First-principles data

compound; space group; case; theory; remark; result
a-SiO2 with an OH site density of 4.1 sites/nm²; -; "bis(acetylacetonato)dicarbonylruthenium adsorbed on a full inhibitor layer of acetic acid (bound by AcOH + OH* → C2H3O2* + H2O; 3.4 per nm²), 1.45 nm² surface unit cell"; transition-state theory on r2SCAN+rVV10; "not checked against measurements; crowded by its periodic images; one patch of a glass that a learned potential made; the slab has a lower form; with estimated vibrations"; "Arrhenius activation energy of molecular desorption at 250 °C 0.95 eV; log10 A (s⁻¹), molecular desorption, 250 °C 18.7; log10 of the rate coefficient for molecular desorption in s⁻¹ at 150 °C 7.4; log10 of the rate coefficient for molecular desorption in s⁻¹ at 250 °C 9.6; log10 of the rate coefficient for molecular desorption in s⁻¹ at 350 °C 11.0"
amorphous 2:2:1 indium-gallium-zinc oxide; -; "O atom (bonded to 1 In and 3 Ga; to 1 In and 2 Ga without the defect; 3.47 Å from the defect) at interstitial H (charge -1; as a hydroxyl; nearest metals Zn at 2.5 Å, Ga at 2.5 Å, In at 2.7 Å, Ga at 2.8 Å and Ga at 2.8 Å)"; DFT (r2SCAN); "not checked against measurements; a learned potential made the glass; metals trap two of the electrons, and in HSE06 such forms are almost never as stable as charge +1; without the cell's charged background, about 0.2 eV higher per unit of positive charge; with the core hole its sign may differ"; "O 1s binding energy shift without final-state effects, relative to the O average in the defect-free film -0.04 eV; ΔEB(O 1s, initial state) with respect to the same site in the defect-free cell 0.12 eV"
wurtzite AlN; #186; B incorporated on the Al sublattice (BAl), ground-state configuration in each charge state; DFT (r2SCAN); not checked against measurements; "relaxation volume of the defect with charge +1, electron chemical potential at the VBM -4.6 Å^3; relaxation volume of the defect with charge +1, electron chemical potential at the CBM 2.1 Å^3; dE_f/dε_∥ ((001) biaxial strain, tension positive, charge state +1, EF = E_VBM) 169 meV/%; strain derivative of the defect formation energy for uniaxial stress along [100] (tensile strain positive), charge state +1, EF at the VBM, minimum over defect orientations 36 meV/%; strain coefficient of the formation energy (tension positive) for uniaxial loading along [100] with free lateral relaxation, most positive over orientations, charge +1, Fermi level at EV 108 meV/%"
freestanding (001)-oriented tetragonal ZrO2 (P42/nmc) thin film with a thickness of 6 cation layers; -; indexed with a = 3.6 Å, b = 3.6 Å, c = 5.2 Å, coverage of 2 HCl per 26 Å² on each surface; HSE06 on r2SCAN+rVV10 geometries; not checked against measurements; "E_surf (mean of both faces, relative to the crystal and free HCl at 0 K) -0.1 J m⁻²; relative energy (references: bulk monoclinic P21/c and free HCl, 0 K) 71.7 meV per cation; bulk energy difference ΔE, parent phase minus monoclinic (P21/c) phase 95.3 meV per cation; adsorption energy per HCl relative to the bare film (negative if favorable) -1.098 eV"
bare W(110); -; reaction ZrCl4 → ZrCl3* + Cl*, 1.13 nm² cell, gas at 10 Pa; transition-state theory on rev-vdW-DF2//r2SCAN+rVV10; "this method missed its lab check on sticking probabilities; no saddle was found; the adsorbed molecule has a nearly broken bond; the product can fall back, so it assumes a further step that takes 1 s"; "log10 of the net rate per site in s⁻¹ at 150 °C, for this reaction in the absence of competing ones -0.5; log10 of the net rate per site in s⁻¹ at 250 °C, for this reaction in the absence of competing ones -0.4; log10 of the net rate per site in s⁻¹ at 350 °C, for this reaction in the absence of competing ones -0.4; log10 of the net rate per site in s⁻¹ at 450 °C, for this reaction in the absence of competing ones -0.3"
HfO2 glass; -; reaction Hf-O + CH3OH → Hf-OCH3 + H-O of one molecule with one Hf-O bond, a single bond of length 2.4 Å selected for low TS energy, target Hf bound to 6 O, departing O bound to 4 Hf at 88°, 122° and 132° from the bond; r2SCAN+rVV10; "a learned potential made the glass; other bonds change too"; ZPE correction to the energy of the unreacted molecule next to the bond (relative to the free gas and bare glass) 0.13 eV
OSG (SiCOH) with a Si-CH2-Si to Si-O-Si ratio of 1:3 (Si32C16O48H32 cell); -; reaction Si-O + NH3 → Si-NH2 + H-O of one molecule with one Si-O bond, single typical site: bond length 1.62 Å, Si under attack with 4 O neighbors, departing O with 2 Si neighbors and a bond angle of 144°; PBE0-D3(BJ) on r2SCAN+rVV10 geometries; "the same calculation in r2SCAN+rVV10 missed its lab check on reaction energies; the glass is a bond-switching model"; ΔE_rxn (vs. free molecule + empty glass, negative = favourable) 1.16 eV
Hg; P6/mmm; r2SCAN structure; LAK; the lattice has imaginary phonons at 295 K in one or more functionals; "G/A (ballistic) across (0001) 0.166 ×10¹⁵ S/m²; G/A (ballistic) across (10-10) 0.219 ×10¹⁵ S/m²; G/A (ballistic) across (11-20) 0.220 ×10¹⁵ S/m²; G/A (ballistic) across (10-11) 0.186 ×10¹⁵ S/m²"
the reaction SiH2CH2CHCH2* → CH2CHCH2* + SiH2* on Si-terminated IrSi(011) (axes b < a < c); -; -; r2SCAN+rVV10//rev-vdW-DF2; not checked against measurements; reaction energy E_rxn, non-interacting separate adsorbates -0.09 eV
hafnon (HfSiO4); -; missing Si atom (VSi), charge -2, spin 1, about C2 symmetry, nucleus: Si with 4 O at 1.62 to 1.63 Å, 3.73 Å from the atom with the most spin, mean of 2 alike; DD-PBE0 on HSE06 geometries; "this charge is never the stable one; the isotropic part lacks core polarization"; "²⁹Si a_iso -12.6 MHz; b(²⁹Si) (A∥ = a + 2b) -1.40 MHz"
a-InZnO (In:Zn = 5:1); -; "O atom (bonded to 4 In and 1 Zn; 3.47 Å from the defect) at an O vacancy holding one H (charge -1; as H on metal; the missing O was bonded to 3 In; nearest metals In at 1.9 Å, In at 2.0 Å, In at 2.4 Å, In at 2.7 Å and Zn at 4.0 Å)"; DFT (r2SCAN); "not checked against measurements; a learned potential made the glass; the structure isn't a minimum in HSE06; it may ionize in a larger cell; metals trap two of the electrons, and in HSE06 such forms are almost never as stable as charge +1; without the cell's charged background, about 0.2 eV higher per unit of positive charge; with the core hole its sign may differ"; "O 1s binding energy shift without final-state effects, relative to the O average in the defect-free film -0.34 eV; ΔEB(O 1s, initial state) with respect to the same site in the defect-free cell 0.02 eV"
Nd-substituted m-phase ZrO2 (P21/c) with a Nd cation fraction of 6.25% and a compensating O-vacancy fraction of 1.56%; -; epitaxial constraint: polar phase (111), biaxial strain 0%, orientation of lowest energy for this phase, 1 SQS, Zr30Nd2O63; DFT (r2SCAN); "not checked against measurements; 4f levels left out"; computed band-gap energy (counting any defect levels) 3.9 eV